Rb3LaBr6 (space group P21/c, no. 14) by r2SCAN+rVV10 => occupied Br 4p band center relative to the valence band maximum -0.70 eV
Cs2LiPa2Se6 (space group C2/m, no. 12) by r2SCAN+rVV10 => occupied Se 4p band center relative to the valence band maximum -2.83 eV
NaUBrCl4 (space group C2/m, no. 12) by r2SCAN+U => occupied Cl 3p band center relative to the valence band maximum -2.27 eV
FeUSe3 (space group Cmcm, no. 63) by r²SCAN => occupied Se 4p band center relative to the valence band maximum -3.08 eV
Rb2SnTe3 (space group P-1, no. 2) by r2SCAN+rVV10 => occupied Te 5s band center relative to the valence band maximum -9.95 eV, number of electrons in occupied 5p states per Te atom 4.7, occupied Te 5p band center relative to the valence band maximum -1.20 eV
BaAuScSe3 (space group P21/m, no. 11) by r2SCAN+rVV10 => occupied Se 4p band center relative to the valence band maximum -2.89 eV
Li3Sc2PuTe6 (space group C2/m, no. 12) by r2SCAN+rVV10 => occupied Te 5s band center relative to the valence band maximum -10.74 eV, number of electrons in occupied 5p states per Te atom 4.8, occupied Te 5p band center relative to the valence band maximum -2.35 eV
RbNiPS4 (space group I4/mcm, no. 140) by r2SCAN+rVV10 => occupied S 3p band center relative to the valence band maximum -3.39 eV
LaAuS2 (space group Pbcm, no. 57) by r²SCAN => occupied S 3p band center relative to the valence band maximum -2.69 eV
KBiMgSe3 (space group P21/m) by r2SCAN+rVV10 => occupied Se 4p band center relative to the valence band maximum -1.63 eV
C10H24Ga2I6P2 (space group P-1, no. 2) by r2SCAN+rVV10 => occupied H 1s band center relative to the valence band maximum -5.21 eV, number of electrons in occupied 5p states per I atom 5.3, occupied I 5p band center relative to the valence band maximum -1.03 eV
Ba2Cu2ZrSe5 (space group C2/m, no. 12) by r2SCAN+rVV10 => occupied Se 4p band center relative to the valence band maximum -3.19 eV
Na3Cr3SnS8 (space group R-3m, no. 166) by r²SCAN => occupied S 3p band center relative to the valence band maximum -2.30 eV
BaPbMnSe3 (space group Cmcm) by r2SCAN+rVV10 => occupied Mn 3d band center relative to the valence band maximum -2.91 eV, number of electrons in occupied 4p states per Se atom 5.0, occupied Se 4p band center relative to the valence band maximum -2.21 eV
Sr3GeTe4 (space group Pmn21) by r2SCAN+rVV10 => occupied Te 5p band center relative to the valence band maximum -1.44 eV
GaHI4 (space group P-1) by r2SCAN+rVV10 => occupied I 5p band center relative to the valence band maximum -1.57 eV
Tl2SmErSe4 (space group P2/m, no. 10) by r2SCAN+rVV10 => occupied Se 4p band center relative to the valence band maximum -2.69 eV
CmHCl2 (space group R3m, no. 160) by r2SCAN+rVV10 => occupied Cl 3p band center relative to the valence band maximum -2.67 eV
KBeSnCl5 (space group C2/c, no. 15) by r2SCAN+rVV10 => occupied Cl 3p band center relative to the valence band maximum -2.91 eV
Cs3Ge2I4Br3 (space group Immm, no. 71) by r2SCAN+rVV10 => occupied I 5p band center relative to the valence band maximum -2.32 eV, number of electrons in occupied 4p states per Br atom 5.5, occupied Br 4p band center relative to the valence band maximum -2.86 eV
CsHgHfTe3 (space group P-1, no. 2) by r2SCAN+rVV10 => occupied Te 5s band center relative to the valence band maximum -10.99 eV, number of electrons in occupied 5p states per Te atom 4.7, occupied Te 5p band center relative to the valence band maximum -2.34 eV
K2Tl3Br5 (space group C2/m, no. 12) by r2SCAN+rVV10 => occupied Br 4p band center relative to the valence band maximum -1.52 eV
AgSn2TeS3 (space group R-3m, no. 166) by r2SCAN+rVV10 => occupied Te 5s band center relative to the valence band maximum -11.09 eV, number of electrons in occupied 5p states per Te atom 4.3, occupied Te 5p band center relative to the valence band maximum -2.44 eV, number of electrons in occupied 3p states per S atom 4.7, occupied S 3p band center relative to the valence band maximum -3.42 eV
PbMn3Br8 (space group R-3m, no. 166) by r2SCAN+U+rVV10 => occupied Br 4p band center relative to the valence band maximum -2.26 eV
Ge2S3I2 (space group P-3) by r2SCAN+rVV10 => occupied I 5p band center relative to the valence band maximum -1.31 eV
InI2Br (space group P1, no. 1) by r2SCAN+rVV10 => occupied Br 4p band center relative to the valence band maximum -2.02 eV
demicheleite-(Cl) (BiSCl) (space group Pnma) by r2SCAN+rVV10 => occupied Cl 3p band center relative to the valence band maximum -2.22 eV
SrAcAgSe3 (space group P21/m, no. 11) by r2SCAN+rVV10 => occupied Se 4p band center relative to the valence band maximum -2.01 eV
Ag3Bi3GeS8 (space group R-3m) by r²SCAN => occupied Ge 4s band center relative to the valence band maximum -9.79 eV, number of electrons in occupied 4p states per Ge atom 2.1, number of electrons in occupied 3p states per S atom 4.7, occupied S 3p band center relative to the valence band maximum -3.21 eV
NaAgSn2Cl6 (space group R3, no. 146) by r2SCAN+rVV10 => occupied Cl 3p band center relative to the valence band maximum -2.50 eV
KAmGeS4 (space group P21, no. 4) by r2SCAN+rVV10 => occupied Ge 4s band center relative to the valence band maximum -10.17 eV, number of electrons in occupied 4p states per Ge atom 2.2, number of electrons in occupied 3p states per S atom 4.6, occupied S 3p band center relative to the valence band maximum -2.33 eV
CuGaICl3 (space group P1, no. 1) by r2SCAN+rVV10 => occupied I 5p band center relative to the valence band maximum -2.58 eV, number of electrons in occupied 3p states per Cl atom 5.4, occupied Cl 3p band center relative to the valence band maximum -3.92 eV